Simulation summary

When a sheet of 4H-AgI [P63mc] (1 layer) is calculated with optPBE-vdW, the E_vac − E_CBM is 3.9 eV.

We ran DFT-LDA on a neutral P-on-Ga antisite defect (P_Ga) (site 1 of 5) in ordered Ga₂.₅Al₀.₅NP₂ [Cm, No. 8] (36-atom supercell, referenced to the pure elements) (remark: doubtful: it includes the strain energy of another functional's geometry) and found that its formation energy E_f is 2.3 eV.

When the (112̄0) surface plane of ordered Sr₀.₅Ca₀.₅ZnSn [P3m1, No. 156] (thickness t = 7.0 Å) is calculated with vdW-DF2, the WF is 3.4 eV.

When Cu substituting for Ag in BeAg2SnTe4 [I-42m] (1 in 8) is calculated with DFT (r2SCAN) (remark: doubtful: the average over energy may be far from the value at the Fermi level itself, and can even change the other way), the density of electronic states g(E) within roughly 0.4 eV on either side of the Fermi level is 0.186 states/eV per atom.

We ran SevenNet-l3i5 (machine-learned potential) on the (101) surface plane of gamma-SrRh₂As₂ (thickness t = 19.1 Å) and found that its surface formation energy is 0.6 J/m².

When RhNi3 [Pm-3m] is calculated with PET-OMat-S (machine-learned potential), the softest optical mode frequency at q = 0 (negative if unstable) is 170.4 1/cm.

When Bi replacing Ta (Bi_Ta) in intermetallic Ta₂Co [I4/mcm, No. 140] (1-in-16 replacement) is calculated with DFT (PBEsol), the density of electronic states g(E) within roughly 0.4 eV on either side of the Fermi level is 0.939 states/eV per atom.

When Lu replacing Sc (Lu_Sc) in a sheet of ScI₃ (scandium iodide) (1-in-8 replacement) is calculated with AM05, the ionization potential is 6.1 eV.

When Ru substituting for Fe (next to 8 Al) in Fe4GaAl3 [Pmmm] (1 in 16) is calculated with SOGGA (remark: doubtful: it includes the strain energy of another functional's geometry), the energy of substitution is -0.4 eV.

We ran r²SCAN+D3(BJ)-ATM on neutral O in an interstitial position (Oᵢ) in intermetallic SrMg₄La [F4̄3m, No. 216] (24-atom supercell, referenced to the pure elements) and found that its formation energy E_f is -4.9 eV.

We ran DFT (PBEsol) on Zr4Sn [Imma] and found that its density of electronic states g(E) within roughly 0.4 eV on either side of the Fermi level is 1.138 states/eV per atom, its Voigt–Reuss–Hill shear modulus is 35.26 GPa, its E_VRH is 95.30 GPa and its Poisson's ratio (Hill) is 0.352.

When Mo replacing Si (Mo_Si) in CdI2-type silicon disulfide [P3̄m1, No. 164] (1-in-9 replacement) is calculated with optB86b-vdW+SOC, the net spin magnetisation per cell is 1.999 Bohr magnetons, the largest on-site spin moment is 1.378 Bohr magnetons and the magnitude of the largest atomic orbital magnetic moment is 0.017 Bohr magnetons.